Calculated properties

## Hf2CN in P4/nmm, 4 + 4 superlattice
PBE results
calculated band gap: 0.00 eV

## GeSiTiZr in No. 6
revTPSS results
remark: doubtful: it includes the strain energy of another functional's geometry
formation energy per atom: -0.91 eV per atom

## Cu3SeTe in No. 25, (3,3) superlattice
PBEsol results
calculated band gap: 0.00 eV

## hexagonal La2O3
PBEsol results
⟨ε∞⟩: 4.806
lab value: electronic permittivity = 4 (refractive index squared)

## GeMoSiTi in No. 156, (1,1) superlattice
PBE results
density of electronic states g(E) within roughly 0.4 eV on either side of the Fermi level: 0.624 states/eV per atom

## cadmium indium aluminum sulfide (CdInAlS4), isolated sheet, two monolayers stacked with a 180° twist, sulfur above deeper-lying sulfur
PBE+D3(BJ) results
binding energy per unit area between the two layers: 0.281 J/m2

## Ge2SbBiSe5, sheet, two layers, turned 180°, Se over Sb
r²SCAN+rVV10 results
remark: doubtful
conduction band minimum below the vacuum level: 4.62 eV

## indium gallium sulfide (InGaS2), isolated sheet
PBE+D3 results
formation energy per atom: -0.58 eV per atom